Simulation summary

With DD-PBE0 on r2SCAN geometries, we obtain for an extra Ge atom in amorphous SiO2 with one OH group to six Si (mean over cells' lowest sites) (remark: not checked against measurements; the glass is a bond-switching model) a transition level above valence band (+2/0) of 5.00 eV.
Measurements on Si (Fd-3m) find a defect level above the valence band of 0.33 eV (for Pd, donor, +/0) and a defect level above the valence band of 0.3 eV (for Pd, donor, substitutional, activation energy). With r2SCAN with HSE06 band edges, we obtain for Pd on Si's site in diamond cubic Si [Fd-3m] (remark: less sure for a partly filled d or f shell) a transition level above valence band (+1/0) of 0.48 eV and a transition level below conduction band (+1/0) of 0.66 eV.
With G0W0 from r2SCAN + r2SCAN relaxation energies, we obtain for an Au interstitial defect in alpha-tellurium(IV) oxide (remark: a lower state may be missing; spin-orbit coupling matters here, and is left out; less sure for a partly filled d or f shell; the carriers may be the host's own; a charge may not be stable; the host's gap may be too narrow; not converged with the cell's size; not checked against measurements) a transition level above valence band (+2/+1) of 1.02 eV.
Calculations on free-standing 2H-WS$_2$ monolayer with an adsorbed Ga atom with rev-vdW-DF2 (remark: depends on the cell's size; such values missed their lab check) yield a transition level above valence band (0/-1) of 2.20 eV, a transition level below conduction band (0/-1) of -0.33 eV and a transition level relative to the vacuum level (0/-1) of -3.73 eV.
With DD-RSH-CAM, we obtain for a Mo-for-Al substitution in AlInP$_2$ [P$\bar{4}$m2, tetragonal] (remark: less sure for a partly filled d or f shell) a transition level above valence band (+1/0) of 1.14 eV, a transition level below conduction band (+1/0) of 1.24 eV, a transition level above valence band (0/-1) of 1.72 eV and a transition level below conduction band (0/-1) of 0.66 eV.
With HSE06, we obtain for the vacancy-H pair (V$_{\mathrm{In}}$–H$_{\mathrm{i}}$) in indium gallium zinc oxide [P2/m, monoclinic] (cations ordered, In site, first shell of 6 O with mean distance 2.19 Å, m$_{tot}$ = 2 μB at q = +2 and 1 μB at q = +1) (remark: the same atoms are lower as another defect) a transition level above valence band (+2/+1) of 0.77 eV and a transition level below conduction band (+2/+1) of 2.25 eV.
Calculations on B on C's site next to Be on Si's site in 4H-SiC [P63mc] (in its lowest form at each charge) with DD-r2SCAN (remark: not checked against measurements) yield a transition level above valence band (-1/-2) of 2.17 eV, a pressure coefficient of the transition level's height above the valence band (-1/-2) of 0 meV/GPa and a pressure coefficient of the transition level's depth below the conduction band (-1/-2) of 3 meV/GPa.
Calculations on free-standing SnO monolayer with an O adatom with dielectric-dependent range-separated hybrid r2SCAN (remark: at one charge the adatom has sunk in, nearly as a split interstitial; such values missed their lab check) yield a transition level above valence band (0/-2) of 3.37 eV, a transition level below conduction band (0/-2) of 2.25 eV and a transition level relative to the vacuum level (0/-2) of -3.68 eV.
Calculations on the Ca-Mg pair (Ca$_{\mathrm{Ga}}$–Mg$_{\mathrm{Ga}}$) in β-gallium sesquioxide [C2/m, monoclinic] (ground-state structure at each charge state q) with DD-r2SCAN (remark: the pair may not be bound; not checked against measurements) yield a transition level above valence band (-1/-2) of 1.93 eV, a pressure coefficient of the transition level's height above the valence band (-1/-2) of -3 meV/GPa and a pressure coefficient of the transition level's depth below the conduction band (-1/-2) of 48 meV/GPa.
Calculations on Se-substitutional Sc in freestanding ML 2H-WSe$_2$ with rev-vdW-DF2 (remark: such values missed their lab check) yield a transition level above valence band (+1/0) of 0.10 eV, a transition level below conduction band (+1/0) of 1.50 eV, a transition level relative to the vacuum level (+1/0) of -5.21 eV, a transition level above valence band (0/-1) of 1.17 eV, a transition level below conduction band (0/-1) of 0.43 eV and a transition level relative to the vacuum level (0/-1) of -4.14 eV.
With HSE06 + a hydrogenic model with r2SCAN's band mass, we obtain for a Sn-for-Al substitution in AlGa$_7$As$_8$ [F$\bar{4}$3m, cubic] (chemically ordered alloy) (remark: spin-orbit coupling matters here, and is left out; this method missed its lab check) a transition level above valence band (+1/0) of 1.48 eV and a transition level below conduction band (+1/0) of 0.00 eV.
With HSE06, we obtain for the Ag-Cl pair (Ag$_{\mathrm{Zn}}$–Cl$_{\mathrm{S}}$) in zincblende zinc monosulfide [F$\bar{4}$3m, cubic] (ground-state structure at each charge state q) (remark: not checked against measurements) a transition level above valence band (+1/0) of 0.19 eV, a pressure coefficient of the transition level's height above the valence band (+1/0) of -8 meV/GPa and a pressure coefficient of the transition level's depth below the conduction band (+1/0) of 71 meV/GPa.